{"formula": "Be substituting for Ru in amorphous Ru80P20", "case": "mean over sites", "xc": "RPBE on r²SCAN geometries", "remark": "not checked against measurements; a learned potential made the glass; some hops end in hardly any well; sites were chosen for an easy hop of the host's atom", "migration energy for exchange with a neighbouring Ru vacancy [eV]": 0.43}
{"formula": "fluorinated monoclinic HfO2(-111) surface with 18.3 F atoms per nm²", "case": "recoil ejection of O from the surface, kick 50° from the outward normal at a random open azimuth to the O atom, which has 3 O-Hf bonds to the surface and lies 1.84 Å below the highest atom, 1.31 nm² cell at 0 K, one trajectory after a recoil of 14.48 eV", "xc": "r²SCAN molecular dynamics", "restoring force on the oxygen atom at t = 70.88 fs [eV/Å]": 0.03, "restoring force on the oxygen atom at t = 85.28 fs [eV/Å]": 0.03}